| Crystal | Symmetry | Functional | Calculated electronic band gap [eV] |
|---|---|---|---|
| NiCo3Si8 | #221 | r2SCAN | 0.00 |
| ScBiTe3 | #62 | HSE06 | 1.22 |